Calculated properties

Calculations on ordered GeS0.25Se0.75 in P21/m, No. 11 with r2SCAN+rVV10 yield an E_form of -0.24 eV atom⁻¹.

Calculations on Sc4C2SbTe in P-6m2, No. 187 with HSE06 hybrid DFT (remark: doubtful: it includes the strain energy of another functional's geometry) yield an E_form of -0.96 eV atom⁻¹.

Calculations on In2GaPSb2 in P3m1 with r2SCAN+rVV10 (remark: doubtful: it includes the strain energy of another functional's geometry) yield an E_form of -0.20 eV atom⁻¹.

With DFT (PBEsol), we obtain for Ca3N2 in C2/m an E_form of -0.84 eV atom⁻¹. As measured, Ca3N2 (pseudo-hexagonal) has a formation enthalpy of -105 kcal/mol (298 K).

With HSE06+D3(BJ), we obtain for a sheet of Sc3CF3 in R-3 (1 layer) (remark: doubtful: it includes the strain energy of another functional's geometry) an E_form of -2.56 eV atom⁻¹.

With PET-OMat-S (machine-learned potential), we obtain for Rh5Sn in C2/m, No. 12 an E_form of -0.14 eV atom⁻¹.

With HSE06 hybrid DFT, we obtain for TlCdSbCl6 in P312, No. 149 an E_form of -1.04 eV atom⁻¹.

Calculations on Y3NiGa3Sn2 in P-62m with SOGGA (remark: doubtful: it includes the strain energy of another functional's geometry) yield an E_form of -0.70 eV atom⁻¹.

With DFT (PBEsol), we obtain for Co2Al5 in P63/mmc an E_form of -0.48 eV atom⁻¹. Measurements on Co2Al5 (P63/mmc) find a formation enthalpy of -70 kcal/mol, or -0.434 eV/atom (hexagonal).

With PET-MAD-S 1.6 (machine-learned potential), we obtain for Ga7AlP2Sb6 in R3m an E_form of -0.26 eV atom⁻¹.

Calculations on Zn5Cd3Te8 in P1 with SOGGA (remark: doubtful: it includes the strain energy of another functional's geometry) yield an E_form of -0.21 eV atom⁻¹.

Calculations on Li3Hg2In3Se6S2 in P1, No. 1 with r2SCAN meta-GGA yield an E_form of -0.86 eV atom⁻¹.